Relaxed structures from a DFT study of these cases:
- Si on Ga's site with added H near the interface of pseudomorphic Al0.25Ga0.75N on GaN(0001)
- Si on Ga's site near the interface of pseudomorphic Al0.25Ga0.75N on GaN(0001)

They can include metastable forms and reference structures, such as a clean host or a free molecule. Learned potentials proposed many of the starting structures, and made any amorphous part.

A periodic cell (Al20Ga139HN160Si), relaxed in r2SCAN:
321
Lattice="12.7344 0 0 0 11.0283 0 0 0 25.7721" pbc="T T T"
N 3.183 1.84 0.668
N 6.364 1.841 0.714
N 9.55 1.836 0.665
N 12.732 1.839 0.71
N 1.589 4.594 0.715
N 4.774 4.595 0.716
N 7.955 4.593 0.711
N 11.143 4.592 0.713
N -0.001 7.35 0.666
N 3.181 7.352 0.712
N 6.363 7.351 0.667
N 9.549 7.353 0.712
N 1.593 10.108 0.713
N 4.772 10.11 0.712
N 7.957 10.108 0.712
N 11.139 10.108 0.71
Ga 1.595 0.925 1.333
Ga 4.768 0.922 1.341
Ga 7.962 0.923 1.335
Ga 11.136 0.921 1.338
Ga 3.182 3.671 1.343
Ga 9.547 3.668 1.336
Ga 1.585 6.436 1.341
Ga 4.777 6.437 1.343
Ga 7.951 6.435 1.336
Ga 11.146 6.434 1.337
Ga 3.184 9.188 1.345
Ga 6.363 9.183 1.337
Ga 9.549 9.19 1.347
Ga 12.731 9.183 1.332
Ga -0.001 3.673 1.351
Ga 6.365 3.677 1.352
N 1.592 0.925 3.289
N 4.769 0.92 3.301
N 7.957 0.923 3.289
N 11.141 0.918 3.295
N 0.002 3.668 3.303
N 3.18 3.674 3.302
N 6.363 3.679 3.304
N 9.545 3.669 3.291
N 1.588 6.434 3.299
N 4.771 6.436 3.302
N 7.952 6.432 3.29
N 11.144 6.43 3.292
N 3.186 9.186 3.296
N 6.359 9.186 3.292
N 9.548 9.191 3.298
N 12.733 9.187 3.286
Ga 3.179 1.839 3.94
Ga 6.366 1.84 3.932
Ga 9.55 1.834 3.938
Ga 12.732 1.831 3.94
Ga 1.587 4.597 3.938
Ga 4.771 4.597 3.937
Ga 7.959 4.596 3.935
Ga 11.139 4.586 3.923
Ga 9.547 7.348 3.925
Ga 3.178 7.353 3.942
Ga 6.366 7.35 3.939
Ga 12.731 7.354 3.935
Ga 1.593 10.112 3.902
Ga 4.772 10.108 3.934
Ga 7.95 10.112 3.92
Ga 11.143 10.106 3.931
N 1.605 10.117 5.846
N 0.004 1.818 5.906
N 3.174 1.839 5.905
N 6.363 1.845 5.887
N 9.553 1.825 5.891
N 1.584 4.6 5.896
N 4.767 4.601 5.895
N 7.96 4.595 5.891
N 11.144 4.571 5.869
N 6.365 7.35 5.894
N 9.548 7.347 5.87
N 3.171 7.362 5.91
N 12.729 7.363 5.891
N 4.764 10.11 5.899
N 7.939 10.116 5.866
N 11.15 10.096 5.887
Ga 1.593 0.899 6.519
Ga 4.778 0.925 6.525
Ga 7.953 0.918 6.523
Ga 11.136 0.895 6.548
Ga 3.175 3.683 6.53
Ga 6.366 3.684 6.528
Ga 9.55 3.666 6.526
Ga 12.731 3.663 6.527
Ga 1.57 6.438 6.55
Ga 4.769 6.44 6.531
Ga 7.967 6.436 6.541
Ga 11.137 6.412 6.502
Ga 0.029 9.207 6.504
Ga 3.167 9.203 6.518
Ga 6.362 9.189 6.523
Ga 9.532 9.19 6.5
N 11.146 6.348 8.42
N 9.478 9.221 8.419
N 1.617 0.782 8.528
N 4.776 0.93 8.479
N 7.941 0.928 8.476
N 11.141 0.858 8.499
N 0.016 3.619 8.484
N 9.544 3.647 8.479
N 3.165 3.669 8.485
N 6.358 3.696 8.484
N 7.976 6.448 8.491
N 1.545 6.451 8.5
N 4.746 6.459 8.486
N 6.323 9.192 8.477
N 0.221 9.315 8.454
N 3.076 9.275 8.53
Ga 3.194 1.837 9.123
Ga 9.555 1.808 9.117
Ga 12.715 1.784 9.127
Ga 6.37 1.857 9.118
Ga 1.572 4.605 9.122
Ga 4.761 4.608 9.118
Ga 7.971 4.609 9.116
Ga 11.145 4.558 9.103
Ga 3.136 7.353 9.126
Ga 6.374 7.351 9.116
Ga 9.629 7.391 9.128
Si 1.616 10.122 9.093
Ga 4.769 10.132 9.126
Ga 7.931 10.117 9.102
Ga 12.637 7.416 9.161
Ga 11.15 9.987 9.162
H 11.217 8.314 9.707
N 1.594 10.112 10.895
N 0.005 1.838 11.075
N 3.188 1.834 11.067
N 6.367 1.838 11.073
N 9.548 1.846 11.071
N 1.602 4.59 11.077
N 4.771 4.598 11.073
N 7.958 4.596 11.073
N 11.145 4.596 11.066
N 0.048 7.329 11.126
N 9.531 7.337 11.101
N 3.188 7.352 11.073
N 6.364 7.354 11.068
N 4.777 10.115 11.072
N 7.957 10.111 11.065
N 11.148 10.162 11.132
Ga 1.592 0.922 11.686
Ga 4.782 0.923 11.715
Ga 7.964 0.92 11.71
Ga 11.136 0.947 11.734
Ga 0.003 3.683 11.7
Ga 3.186 3.673 11.714
Ga 6.369 3.679 11.7
Ga 9.55 3.682 11.708
Ga 1.612 6.418 11.734
Ga 4.782 6.437 11.711
Ga 7.952 6.431 11.717
Ga 11.147 6.439 11.712
Ga 3.186 9.188 11.674
Ga 6.374 9.187 11.71
Ga 9.558 9.188 11.701
Ga 12.72 9.18 11.69
N 1.625 0.925 13.643
N 0.004 3.677 13.648
N 6.366 3.677 13.648
N 3.173 9.198 13.619
N 4.747 0.937 13.67
N 7.991 0.939 13.672
N 11.112 0.952 13.691
N 3.185 3.636 13.671
N 9.55 3.645 13.672
N 1.575 6.444 13.69
N 7.923 6.45 13.681
N 4.807 6.453 13.671
N 11.176 6.451 13.677
N 0.015 9.163 13.653
N 6.366 9.155 13.67
N 9.55 9.192 13.653
Ga 0.005 1.841 14.287
Al 3.184 1.834 14.268
Ga 6.37 1.841 14.288
Al 9.549 1.846 14.281
Ga 1.596 4.591 14.295
Ga 4.776 4.596 14.288
Ga 7.958 4.597 14.29
Ga 11.144 4.596 14.289
Al 0.007 7.353 14.264
Ga 3.188 7.357 14.287
Al 6.368 7.353 14.277
Ga 9.55 7.352 14.285
Ga 1.592 10.11 14.291
Ga 4.773 10.109 14.279
Ga 7.96 10.111 14.289
Ga 11.146 10.115 14.277
N 3.181 1.837 16.162
N 9.549 1.841 16.174
N 0.006 1.874 16.242
N 6.366 1.875 16.244
N 1.562 4.577 16.249
N 4.806 4.579 16.244
N 7.927 4.577 16.247
N 11.175 4.577 16.246
N 0.002 7.356 16.162
N 3.186 7.394 16.242
N 6.366 7.354 16.171
N 9.551 7.388 16.244
N 1.625 10.093 16.242
N 4.742 10.091 16.236
N 7.989 10.093 16.245
N 11.114 10.092 16.238
Ga 4.768 0.922 16.845
Ga 11.138 0.923 16.844
Al 0.001 3.676 16.846
Ga 3.184 3.668 16.848
Al 6.367 3.677 16.845
Ga 1.586 6.44 16.844
Ga 4.782 6.439 16.849
Ga 7.953 6.438 16.848
Ga 11.15 6.439 16.844
Ga -0.001 9.184 16.847
Al 3.185 9.192 16.847
Ga 6.366 9.185 16.847
Al 9.552 9.191 16.84
Ga 1.599 0.923 16.851
Ga 7.964 0.924 16.85
Ga 9.551 3.672 16.851
N 0 3.676 18.737
N 6.366 3.677 18.736
N 3.183 9.192 18.736
N 9.551 9.192 18.733
N 1.625 0.938 18.806
N 4.741 0.938 18.802
N 7.991 0.939 18.806
N 11.11 0.939 18.802
N 3.184 3.637 18.805
N 9.55 3.64 18.807
N 1.559 6.453 18.802
N 4.807 6.453 18.805
N 7.925 6.453 18.805
N 11.177 6.454 18.803
N 0 9.153 18.803
N 6.365 9.153 18.804
Ga -0.001 1.845 19.41
Al 3.184 1.838 19.41
Ga 6.366 1.845 19.41
Al 9.551 1.839 19.408
Ga 1.586 4.593 19.408
Ga 4.78 4.592 19.41
Ga 7.953 4.593 19.41
Ga 11.148 4.594 19.41
Al 0 7.353 19.407
Ga 3.183 7.359 19.41
Al 6.367 7.353 19.408
Ga 9.551 7.36 19.408
Ga 1.597 10.106 19.411
Ga 4.769 10.107 19.411
Ga 7.965 10.106 19.409
Ga 11.136 10.107 19.408
N 3.183 1.839 21.298
N 9.55 1.838 21.297
N 0 7.353 21.297
N 6.366 7.353 21.297
N 0 1.876 21.368
N 6.366 1.877 21.368
N 1.558 4.576 21.367
N 4.807 4.577 21.368
N 7.925 4.576 21.368
N 11.175 4.577 21.367
N 3.183 7.391 21.368
N 9.55 7.391 21.366
N 1.624 10.091 21.368
N 4.741 10.091 21.368
N 7.991 10.091 21.367
N 11.109 10.09 21.366
Ga 1.598 0.923 21.973
Ga 4.768 0.923 21.973
Ga 7.964 0.923 21.971
Ga 11.135 0.923 21.971
Al -0.001 3.677 21.972
Ga 3.183 3.669 21.973
Al 6.366 3.676 21.973
Ga 9.55 3.669 21.971
Ga 1.584 6.437 21.972
Ga 4.781 6.437 21.972
Ga 7.952 6.438 21.971
Ga 11.148 6.437 21.971
Ga -0.001 9.183 21.972
Al 3.183 9.19 21.973
Ga 6.366 9.183 21.972
Al 9.55 9.19 21.972
N 1.626 0.94 23.929
N 4.739 0.94 23.929
N 7.992 0.939 23.928
N 11.106 0.939 23.927
N 3.182 3.636 23.93
N 9.549 3.636 23.928
N -0.001 3.676 23.865
N 6.364 3.676 23.866
N 1.556 6.452 23.928
N 4.809 6.453 23.929
N 7.922 6.453 23.928
N 11.176 6.453 23.928
N 6.365 9.15 23.929
N 12.733 9.15 23.928
N 3.182 9.19 23.866
N 9.549 9.19 23.864
Al 3.183 1.839 24.541
Ga 6.365 1.843 24.533
Al 9.55 1.838 24.539
Ga 12.732 1.842 24.53
Ga 1.587 4.593 24.534
Ga 4.777 4.593 24.534
Ga 7.953 4.593 24.531
Ga 11.145 4.592 24.532
Al -0.001 7.351 24.54
Ga 3.182 7.355 24.532
Al 6.365 7.352 24.541
Ga 9.549 7.356 24.531
Ga 1.595 10.107 24.531
Ga 4.77 10.108 24.531
Ga 7.961 10.107 24.531
Ga 11.137 10.107 24.53

A periodic cell (Al20Ga139HN160Si, charge +2), relaxed in r2SCAN:
321
Lattice="12.7344 0 0 0 11.0283 0 0 0 25.7721" pbc="T T T"
N 0 1.847 0.737
N 3.181 1.844 0.69
N 9.545 1.849 0.663
N 6.371 1.851 0.708
N 1.589 4.61 0.707
N 4.783 4.606 0.708
N 7.956 4.602 0.714
N 11.136 4.606 0.708
N 3.184 7.356 0.71
N 6.367 7.36 0.67
N 9.549 7.362 0.716
N 12.732 7.354 0.665
N 1.592 10.118 0.739
N 4.78 10.111 0.706
N 7.96 10.116 0.715
N 11.133 10.111 0.707
Ga 1.595 0.932 1.334
Ga 4.788 0.921 1.308
Ga 7.963 0.928 1.327
Ga 11.118 0.921 1.309
Ga 3.186 3.698 1.306
Ga 6.369 3.685 1.34
Ga 9.547 3.679 1.328
Ga 12.729 3.703 1.318
Ga 1.586 6.449 1.33
Ga 4.784 6.445 1.329
Ga 7.953 6.442 1.331
Ga 11.142 6.445 1.33
Ga 3.198 9.188 1.321
Ga 6.371 9.189 1.331
Ga 9.545 9.195 1.343
Ga 12.717 9.182 1.309
N 4.801 0.914 3.274
N 7.96 0.924 3.292
N 11.11 0.914 3.274
N 3.189 3.716 3.27
N 6.366 3.683 3.301
N 9.55 3.681 3.294
N 12.726 3.718 3.278
N 4.78 6.448 3.297
N 7.956 6.442 3.295
N 11.139 6.447 3.297
N 1.589 6.451 3.302
N 3.205 9.182 3.283
N 6.367 9.197 3.299
N 9.548 9.199 3.306
N 12.71 9.179 3.276
N 1.592 0.934 3.393
Ga 3.271 1.899 3.834
Ga 12.644 1.897 3.83
Ga 1.589 10.03 3.829
Ga 6.383 1.848 3.924
Ga 9.533 1.849 3.928
Ga 1.591 4.613 3.918
Ga 4.787 4.618 3.926
Ga 7.959 4.606 3.925
Ga 11.127 4.617 3.926
Ga 3.191 7.351 3.932
Ga 6.372 7.361 3.931
Ga 9.544 7.36 3.927
Ga 12.725 7.352 3.936
Ga 4.782 10.111 3.926
Ga 7.957 10.117 3.928
Ga 11.135 10.111 3.926
Ga 1.591 0.955 5.768
N 3.225 1.872 5.832
N 12.691 1.871 5.83
N 1.59 10.098 5.832
N 6.365 1.844 5.886
N 9.551 1.844 5.888
N 1.591 4.602 5.881
N 4.77 4.608 5.89
N 7.958 4.602 5.886
N 11.146 4.607 5.89
N 0.004 7.378 5.909
N 3.178 7.377 5.907
N 6.365 7.36 5.891
N 9.551 7.359 5.889
N 4.76 10.114 5.901
N 7.958 10.115 5.892
N 11.156 10.114 5.902
Ga 4.785 0.923 6.518
Ga 7.957 0.925 6.522
Ga 11.132 0.923 6.518
Ga 0 3.693 6.519
Ga 3.181 3.694 6.52
Ga 6.367 3.686 6.521
Ga 9.548 3.686 6.521
Ga 1.591 6.439 6.523
Ga 4.776 6.446 6.524
Ga 7.958 6.439 6.523
Ga 11.139 6.445 6.524
Ga 0.012 9.212 6.526
Ga 3.169 9.212 6.525
Ga 6.367 9.193 6.524
Ga 9.549 9.193 6.523
H 1.588 0.69 7.736
N 4.769 0.918 8.472
N 7.957 0.919 8.476
N 11.147 0.918 8.472
N 0.012 3.644 8.478
N 3.169 3.645 8.476
N 6.361 3.683 8.478
N 9.555 3.683 8.476
N 1.591 6.42 8.479
N 4.756 6.45 8.48
N 7.958 6.441 8.478
N 11.159 6.45 8.48
N 6.34 9.195 8.481
N 9.575 9.194 8.483
N 0.14 9.262 8.543
N 3.041 9.262 8.546
N 1.59 0.74 8.748
Ga 6.375 1.844 9.12
Ga 9.541 1.846 9.118
Ga 1.592 4.581 9.131
Ga 4.77 4.598 9.121
Ga 7.959 4.602 9.121
Ga 11.144 4.598 9.121
Ga 0.015 7.336 9.134
Ga 3.166 7.335 9.136
Ga 6.365 7.352 9.124
Ga 9.551 7.351 9.126
Ga 4.77 10.126 9.139
Ga 7.957 10.111 9.12
Ga 11.148 10.125 9.139
Ga 3.239 1.845 9.173
Ga 12.677 1.844 9.176
Si 1.59 10.031 9.208
N 1.589 10.078 10.963
N 3.187 1.832 11.092
N 6.364 1.832 11.069
N 9.552 1.835 11.064
N 12.73 1.829 11.098
N 1.593 4.589 11.075
N 4.768 4.591 11.069
N 7.96 4.594 11.07
N 11.144 4.591 11.069
N 0.001 7.345 11.069
N 3.181 7.343 11.075
N 6.365 7.35 11.067
N 9.552 7.347 11.073
N 4.772 10.11 11.076
N 7.956 10.108 11.068
N 11.149 10.109 11.076
Ga 1.593 0.922 11.723
Ga 4.787 0.917 11.74
Ga 7.96 0.918 11.72
Ga 11.126 0.917 11.74
Ga 3.185 3.679 11.737
Ga 6.368 3.675 11.709
Ga 9.548 3.673 11.72
Ga 12.731 3.681 11.726
Ga 1.589 6.423 11.732
Ga 4.782 6.426 11.724
Ga 7.956 6.43 11.721
Ga 11.137 6.426 11.724
Ga 3.203 9.169 11.715
Ga 6.372 9.183 11.722
Ga 9.544 9.184 11.711
Ga 12.713 9.167 11.726
N 6.365 3.675 13.647
N 3.175 9.191 13.639
N 9.551 9.189 13.648
N 1.622 0.921 13.659
N 4.746 0.933 13.68
N 7.989 0.936 13.671
N 11.109 0.933 13.681
N 3.181 3.637 13.68
N 9.55 3.639 13.671
N 0 3.673 13.657
N 1.56 6.447 13.675
N 4.804 6.449 13.672
N 7.927 6.45 13.671
N 11.174 6.449 13.672
N 0.006 9.155 13.662
N 6.365 9.153 13.671
Al 3.184 1.833 14.286
Ga 6.37 1.839 14.303
Al 9.547 1.839 14.289
Ga 12.732 1.834 14.301
Ga 1.59 4.592 14.308
Ga 4.777 4.593 14.303
Ga 7.957 4.594 14.298
Ga 11.14 4.593 14.303
Al -0.001 7.348 14.286
Ga 3.183 7.348 14.301
Al 6.367 7.35 14.285
Ga 9.549 7.35 14.299
Ga 1.591 10.103 14.31
Ga 4.776 10.106 14.301
Ga 7.958 10.109 14.299
Ga 11.139 10.106 14.302
N 3.179 1.836 16.172
N 9.55 1.838 16.175
N 0.001 1.872 16.247
N 6.366 1.873 16.249
N 4.805 4.577 16.25
N 7.927 4.577 16.246
N 11.173 4.577 16.25
N -0.001 7.354 16.172
N 3.182 7.389 16.246
N 6.366 7.352 16.172
N 9.55 7.388 16.247
N 1.621 10.09 16.25
N 4.741 10.089 16.247
N 7.989 10.091 16.247
N 11.112 10.089 16.247
N 1.56 4.577 16.253
Ga 1.597 0.923 16.864
Ga 4.767 0.922 16.858
Ga 7.964 0.923 16.86
Ga 11.135 0.922 16.859
Ga 3.183 3.667 16.86
Al 6.366 3.676 16.855
Ga 9.549 3.669 16.859
Al 12.733 3.676 16.855
Ga 1.584 6.438 16.861
Ga 4.781 6.437 16.859
Ga 7.951 6.436 16.857
Ga 11.147 6.437 16.859
Al 3.183 9.19 16.858
Ga 6.366 9.182 16.858
Al 9.549 9.19 16.853
Ga 12.732 9.182 16.863
N -0.001 3.676 18.743
N 6.366 3.678 18.742
N 3.182 9.192 18.744
N 9.55 9.192 18.741
N 1.623 0.939 18.814
N 4.74 0.939 18.811
N 7.991 0.94 18.811
N 11.109 0.939 18.811
N 3.182 3.638 18.812
N 9.55 3.64 18.811
N 1.558 6.454 18.812
N 4.806 6.454 18.81
N 7.925 6.454 18.808
N 11.175 6.454 18.81
N -0.001 9.154 18.813
N 6.365 9.154 18.81
Ga -0.001 1.846 19.419
Al 3.183 1.839 19.418
Ga 6.366 1.847 19.416
Al 9.55 1.84 19.415
Ga 1.585 4.593 19.417
Ga 4.78 4.594 19.416
Ga 7.952 4.594 19.415
Ga 11.147 4.594 19.416
Ga 3.183 7.361 19.418
Al 6.367 7.354 19.413
Ga 9.549 7.361 19.415
Al 12.733 7.354 19.416
Ga 1.597 10.108 19.42
Ga 4.769 10.108 19.418
Ga 7.964 10.108 19.415
Ga 11.135 10.108 19.418
N 3.182 1.841 21.307
N 9.551 1.841 21.304
N -0.001 7.357 21.305
N 6.367 7.356 21.301
N 0 1.879 21.377
N 6.366 1.879 21.373
N 1.558 4.579 21.376
N 4.806 4.58 21.374
N 7.925 4.58 21.371
N 11.175 4.58 21.374
N 3.183 7.395 21.374
N 9.549 7.394 21.371
N 1.623 10.095 21.378
N 4.741 10.094 21.376
N 7.991 10.094 21.371
N 11.109 10.094 21.376
Ga 1.597 0.927 21.978
Ga 4.768 0.927 21.975
Ga 7.964 0.925 21.97
Ga 11.135 0.927 21.975
Ga 3.183 3.672 21.975
Al 6.367 3.681 21.972
Ga 9.549 3.673 21.97
Al 12.733 3.679 21.977
Ga 1.584 6.441 21.97
Ga 4.782 6.441 21.971
Ga 7.952 6.441 21.972
Ga 11.146 6.441 21.971
Ga 0 9.187 21.976
Al 3.182 9.194 21.977
Ga 6.368 9.186 21.971
Al 9.548 9.193 21.972
N 1.625 0.945 23.944
N 4.739 0.946 23.938
N 7.993 0.943 23.93
N 11.108 0.946 23.938
N 3.184 3.64 23.938
N 9.548 3.642 23.93
N 6.368 3.683 23.866
N 12.732 3.68 23.875
N 1.556 6.46 23.929
N 4.811 6.46 23.93
N 7.923 6.459 23.932
N 11.175 6.46 23.93
N 0.001 9.157 23.939
N 3.18 9.197 23.876
N 6.368 9.155 23.93
N 9.547 9.194 23.867
Ga -0.001 1.847 24.532
Al 3.183 1.844 24.543
Al 9.546 1.846 24.532
Ga 6.37 1.85 24.521
Ga 1.587 4.603 24.519
Ga 4.783 4.601 24.521
Ga 7.954 4.6 24.526
Ga 11.14 4.601 24.521
Ga 3.183 7.358 24.522
Al 6.368 7.358 24.537
Ga 9.549 7.362 24.527
Al 12.733 7.355 24.533
Ga 1.594 10.114 24.533
Ga 4.776 10.111 24.519
Ga 7.962 10.113 24.526
Ga 11.133 10.111 24.52

A periodic cell (Al20Ga139HN160Si, charge +2), relaxed in r2SCAN:
321
Lattice="12.7344 0 0 0 11.0283 0 0 0 25.7721" pbc="T T T"
N 3.188 1.836 0.665
N 6.363 1.836 0.716
N 9.541 1.836 0.663
N 12.732 1.842 0.706
N 1.59 4.583 0.711
N 4.776 4.591 0.715
N 7.952 4.59 0.712
N 11.141 4.582 0.707
N 3.188 7.347 0.706
N 6.363 7.35 0.669
N 9.541 7.346 0.703
N 12.732 7.35 0.689
N 1.588 10.103 0.738
N 4.775 10.108 0.71
N 7.95 10.108 0.707
N 11.139 10.104 0.736
Ga 1.597 0.936 1.308
Ga 4.77 0.918 1.333
Ga 7.958 0.918 1.328
Ga 11.132 0.937 1.307
Ga 3.187 3.665 1.329
Ga 6.364 3.672 1.343
Ga 9.542 3.667 1.325
Ga 12.731 3.675 1.339
Ga 1.601 6.421 1.308
Ga 4.782 6.429 1.331
Ga 7.945 6.429 1.327
Ga 11.128 6.42 1.305
Ga 3.197 9.179 1.321
Ga 6.362 9.181 1.329
Ga 9.528 9.179 1.318
Ga 12.729 9.18 1.333
N 1.595 0.944 3.275
N 4.769 0.912 3.303
N 7.955 0.914 3.294
N 11.133 0.95 3.273
N 3.188 3.666 3.297
N 6.363 3.672 3.302
N 9.539 3.672 3.29
N 12.732 3.672 3.304
N 1.614 6.41 3.274
N 4.774 6.43 3.298
N 7.949 6.43 3.291
N 11.116 6.408 3.269
N 3.204 9.175 3.283
N 6.358 9.182 3.297
N 9.515 9.175 3.277
N 12.725 9.181 3.392
Ga 12.73 7.244 3.834
Ga 1.662 10.149 3.828
Ga 11.05 10.156 3.83
Ga -0.001 1.838 3.924
Ga 3.19 1.841 3.936
Ga 6.364 1.836 3.925
Ga 9.532 1.847 3.927
Ga 1.6 4.575 3.924
Ga 4.776 4.592 3.928
Ga 7.951 4.594 3.924
Ga 11.129 4.575 3.924
Ga 3.189 7.345 3.926
Ga 6.364 7.347 3.929
Ga 9.537 7.341 3.917
Ga 4.782 10.105 3.933
Ga 7.936 10.107 3.926
N 12.731 7.298 5.832
Ga 12.706 9.172 5.768
N 1.605 10.115 5.831
N 11.095 10.129 5.83
N 0.008 1.821 5.899
N 3.167 1.821 5.909
N 6.363 1.835 5.887
N 9.55 1.835 5.887
N 1.592 4.59 5.887
N 4.767 4.593 5.891
N 7.957 4.593 5.885
N 11.144 4.588 5.888
N 6.362 7.349 5.89
N 9.552 7.348 5.88
N 3.175 7.362 5.901
N 4.754 10.1 5.907
N 7.951 10.103 5.89
Ga 1.585 0.896 6.525
Ga 4.779 0.918 6.524
Ga 7.955 0.917 6.521
Ga 11.137 0.925 6.517
Ga 0.001 3.671 6.521
Ga 3.182 3.67 6.523
Ga 6.365 3.676 6.522
Ga 9.545 3.675 6.521
Ga 1.598 6.422 6.518
Ga 4.774 6.43 6.523
Ga 7.954 6.428 6.52
Ga 11.13 6.424 6.518
Ga 3.162 9.191 6.524
Ga 6.36 9.183 6.523
Ga 9.538 9.178 6.518
H 0.193 9.303 7.736
N 1.602 0.758 8.542
N 4.782 0.919 8.479
N 7.964 0.919 8.476
N 11.149 0.913 8.472
N 0.017 3.646 8.481
N 3.175 3.653 8.479
N 6.365 3.685 8.479
N 9.559 3.683 8.475
N 1.592 6.43 8.473
N 7.965 6.441 8.476
N 4.755 6.454 8.48
N 11.169 6.451 8.475
N 6.351 9.19 8.48
N 9.582 9.192 8.477
N 3.053 9.274 8.545
N 0.156 9.277 8.748
Ga 3.209 1.83 9.133
Ga 6.377 1.847 9.122
Ga 9.547 1.848 9.118
Ga 12.728 1.818 9.138
Ga 1.599 4.581 9.127
Ga 4.771 4.598 9.12
Ga 7.963 4.602 9.121
Ga 11.152 4.588 9.12
Ga 3.168 7.349 9.139
Ga 9.557 7.349 9.127
Ga 6.369 7.35 9.123
Ga 4.788 10.13 9.135
Ga 7.958 10.112 9.12
Ga 0.023 7.297 9.174
Si 1.662 10.147 9.206
Ga 11.108 10.152 9.175
N 1.62 10.125 10.963
N 0.007 1.831 11.076
N 3.192 1.839 11.069
N 6.374 1.838 11.07
N 9.56 1.84 11.064
N 1.6 4.598 11.072
N 4.776 4.599 11.068
N 7.968 4.599 11.069
N 11.15 4.598 11.068
N 0.01 7.35 11.092
N 3.185 7.353 11.076
N 6.372 7.353 11.067
N 9.56 7.351 11.073
N 4.787 10.114 11.074
N 7.966 10.11 11.068
N 11.151 10.117 11.097
Ga 1.605 0.946 11.726
Ga 4.79 0.926 11.729
Ga 7.967 0.922 11.72
Ga 11.14 0.932 11.74
Ga 0.005 3.681 11.714
Ga 3.193 3.681 11.725
Ga 6.374 3.679 11.708
Ga 9.554 3.677 11.72
Ga 1.602 6.425 11.742
Ga 4.788 6.432 11.723
Ga 7.963 6.433 11.722
Ga 11.141 6.429 11.735
Ga 0 9.186 11.722
Ga 3.216 9.183 11.714
Ga 6.381 9.186 11.723
Ga 9.548 9.185 11.723
N 0.006 3.675 13.649
N 6.371 3.678 13.647
N 3.182 9.196 13.638
N 1.629 0.93 13.661
N 4.75 0.938 13.673
N 7.996 0.938 13.671
N 11.117 0.94 13.68
N 3.188 3.639 13.672
N 9.557 3.642 13.671
N 1.568 6.449 13.681
N 4.81 6.453 13.671
N 7.933 6.452 13.672
N 11.179 6.452 13.678
N 0.017 9.161 13.658
N 6.372 9.156 13.671
N 9.557 9.19 13.655
Ga 0.005 1.84 14.303
Al 3.192 1.838 14.285
Ga 6.375 1.841 14.299
Al 9.553 1.841 14.288
Ga 1.597 4.592 14.305
Ga 4.782 4.596 14.299
Ga 7.963 4.596 14.298
Ga 11.147 4.594 14.303
Al 0.007 7.352 14.286
Ga 3.191 7.353 14.302
Al 6.373 7.353 14.285
Ga 9.553 7.351 14.305
Ga 1.6 10.111 14.309
Ga 4.783 10.111 14.299
Ga 7.964 10.112 14.302
Ga 11.147 10.111 14.3
N 3.185 1.837 16.171
N 9.555 1.838 16.174
N 0.006 1.873 16.248
N 6.371 1.873 16.247
N 4.809 4.577 16.247
N 7.932 4.577 16.246
N 11.178 4.577 16.25
N 0.004 7.356 16.171
N 3.188 7.391 16.247
N 6.371 7.352 16.172
N 1.627 10.092 16.249
N 4.747 10.09 16.245
N 7.994 10.092 16.249
N 11.118 10.09 16.246
N 1.564 4.577 16.251
N 9.555 7.387 16.25
Ga 1.603 0.923 16.863
Ga 4.772 0.922 16.857
Ga 7.968 0.923 16.859
Ga 11.14 0.922 16.859
Al 0.004 3.676 16.856
Ga 3.188 3.668 16.859
Al 6.371 3.676 16.852
Ga 9.553 3.669 16.859
Ga 1.589 6.438 16.859
Ga 4.786 6.437 16.858
Ga 7.956 6.436 16.859
Ga 11.153 6.437 16.859
Ga 0.003 9.183 16.863
Al 3.188 9.19 16.857
Ga 6.371 9.182 16.858
Al 9.554 9.19 16.854
N 0.002 3.674 18.743
N 6.369 3.675 18.739
N 3.185 9.189 18.743
N 9.554 9.19 18.742
N 1.627 0.936 18.813
N 4.744 0.937 18.809
N 7.994 0.937 18.811
N 11.112 0.936 18.811
N 3.185 3.636 18.81
N 9.553 3.637 18.811
N 1.561 6.452 18.811
N 4.809 6.451 18.81
N 7.928 6.451 18.81
N 11.179 6.452 18.811
N 0.002 9.151 18.813
N 6.369 9.152 18.809
Ga 0.002 1.843 19.418
Al 3.186 1.837 19.416
Ga 6.369 1.844 19.414
Al 9.553 1.837 19.414
Ga 1.588 4.591 19.416
Ga 4.783 4.59 19.414
Ga 7.954 4.59 19.415
Ga 11.15 4.591 19.416
Al 0.002 7.351 19.417
Ga 3.185 7.357 19.418
Al 6.369 7.351 19.413
Ga 9.553 7.358 19.417
Ga 1.599 10.104 19.42
Ga 4.771 10.105 19.416
Ga 7.967 10.105 19.416
Ga 11.139 10.104 19.419
N 3.184 1.835 21.304
N 9.552 1.835 21.303
N 6.367 7.35 21.301
N 0.001 7.351 21.307
N 0.001 1.872 21.376
N 6.367 1.874 21.37
N 1.56 4.575 21.373
N 4.809 4.574 21.371
N 7.926 4.573 21.371
N 11.176 4.575 21.373
N 3.184 7.388 21.376
N 9.552 7.388 21.375
N 1.624 10.088 21.378
N 4.742 10.088 21.374
N 7.992 10.088 21.373
N 11.111 10.087 21.377
Ga 1.599 0.92 21.975
Ga 4.771 0.921 21.971
Ga 7.964 0.921 21.97
Ga 11.136 0.919 21.974
Al 0 3.674 21.971
Ga 3.185 3.667 21.971
Al 6.367 3.673 21.973
Ga 9.55 3.667 21.969
Ga 1.585 6.434 21.975
Ga 4.783 6.434 21.97
Ga 7.951 6.434 21.97
Ga 11.15 6.435 21.974
Ga 0 9.181 21.977
Al 3.183 9.189 21.977
Ga 6.367 9.18 21.97
Al 9.551 9.189 21.975
N 1.627 0.933 23.939
N 4.741 0.937 23.93
N 7.99 0.937 23.929
N 11.105 0.934 23.938
N 3.184 3.633 23.93
N 9.548 3.633 23.929
N -0.001 3.673 23.865
N 6.365 3.672 23.869
N 1.554 6.45 23.938
N 4.81 6.449 23.93
N 7.92 6.449 23.929
N 11.178 6.45 23.937
N 6.365 9.146 23.929
N 12.733 9.147 23.943
N 3.18 9.189 23.875
N 9.55 9.189 23.874
Ga -0.001 1.842 24.518
Al 3.187 1.836 24.533
Ga 6.365 1.84 24.527
Al 9.544 1.836 24.531
Ga 1.588 4.585 24.522
Ga 4.779 4.59 24.526
Ga 7.952 4.59 24.524
Ga 11.144 4.585 24.52
Al -0.001 7.349 24.542
Al 6.365 7.349 24.535
Ga 3.187 7.351 24.519
Ga 9.545 7.351 24.517
Ga 1.593 10.103 24.532
Ga 4.774 10.107 24.522
Ga 7.956 10.107 24.52
Ga 11.137 10.104 24.531
